Calculated properties

Compound	Case	Method	Remark	Eb/n relative to isolated gas-phase atoms (positive = bound) [eV]
3-atom Mn cluster on CH3-terminated Si(111), with one CH3 per top-layer Si atom	putative global minimum, unreacted with the surface	rev-vdW-DF2	the same calculation in r2SCAN+rVV10 missed its lab check; may include a change of the surface itself; rests on an intact structure that is metastable against reacting with the surface	0.78